{"formula": "gas-phase ion-pair formation e⁻ + Cp → C5H4⁺ (SMILES [C]1C=CC=C1) + H⁻ + e⁻", "case": "parent molecule: cyclopentadienyl radical", "xc": "PBE0-D3(BJ)//ωB97X-D3(BJ)", "remark": "not checked against measurements", "thermodynamic threshold energy at 0 K [eV]": 12.61}
{"formula": "gas-phase dissociative ionization e⁻ + SiHEt → SiH + C2H5⁺ + 2 e⁻", "xc": "PBE0-D3(BJ)//ωB97X-D3(BJ)", "remark": "not checked against measurements", "thermodynamic threshold energy at 0 K [eV]": 11.04}
{"formula": "gas-phase dissociative ionization e⁻ + Rh(Me-amd)(C2H4) → Rh(Me-amd) + C2H4⁺ + 2 e⁻", "case": "Me-amd: N,N'-dimethylacetamidinato", "xc": "ωB97M-V//ωB97X-D3(BJ)", "remark": "not checked against measurements; a ground state's spin is unsure", "thermodynamic threshold energy at 0 K [eV]": 12.10}
{"formula": "gas-phase dissociative electron attachment e⁻ + SiMe2I → SiMe2⁻ + I", "xc": "r²SCAN-D4//ωB97X-D3(BJ)", "remark": "not checked against measurements", "thermodynamic threshold energy at 0 K [eV]": 2.02}
{"formula": "gas-phase ion-pair formation e⁻ + InMe(nBu) → In(nBu)⁺ + CH3⁻ + e⁻", "xc": "B2GP-PLYP-D3(BJ)//ωB97X-D3(BJ)", "remark": "not checked against measurements", "thermodynamic threshold energy at 0 K [eV]": 7.87}
{"formula": "gas-phase dissociative ionization e⁻ + SiMe2(OH) → SiMe(OH) + CH3⁺ + 2 e⁻", "xc": "CCSD(T)//ωB97X-D3(BJ)", "remark": "not checked against measurements", "thermodynamic threshold energy at 0 K [eV]": 11.98}
{"formula": "e + TiF(NH2) → F + Ti(NH2)+ + 2e (dissociative ionization, gas phase)", "xc": "B2GP-PLYP-D3(BJ)//ωB97X-D3(BJ)", "remark": "not checked against measurements", "thermodynamic threshold energy at 0 K [eV]": 12.73}
{"formula": "electron-induced loss of a singly charged bromine cation from gas-phase NbBr5 leaving neutral NbBr4 and 2 free electrons", "xc": "ωB97M-V//ωB97X-D3(BJ)", "remark": "not checked against measurements; far from the other functionals", "thermodynamic threshold energy at 0 K [eV]": 13.59}
{"formula": "formation of the Al(OH)⁺/OH⁻ ion pair in electron collisions with free Al(OH)2 molecules", "xc": "r²SCAN-D4//ωB97X-D3(BJ)", "remark": "not checked against measurements", "thermodynamic threshold energy at 0 K [eV]": 10.67}
{"formula": "EI fragmentation FeCl(CO)2 + e⁻ → [CO]⁺ + FeCl(CO) + 2e⁻ (gas phase)", "xc": "ωB97M-V//ωB97X-D3(BJ)", "remark": "not checked against measurements; a ground state's spin is unsure", "thermodynamic threshold energy at 0 K [eV]": 14.97}
{"formula": "gas-phase dissociative electron attachment e⁻ + Si(allyl)Cl3 → Si(allyl)Cl2⁻ (rearranged) + Cl", "xc": "B2GP-PLYP-D3(BJ)//ωB97X-D3(BJ)", "remark": "not checked against measurements", "thermodynamic threshold energy at 0 K [eV]": 2.41}
{"formula": "e + BH2(SiH3) → H + BH(SiH3)+ + 2e (dissociative ionization, gas phase)", "xc": "r²SCAN-D4//ωB97X-D3(BJ)", "remark": "not checked against measurements", "thermodynamic threshold energy at 0 K [eV]": 11.88}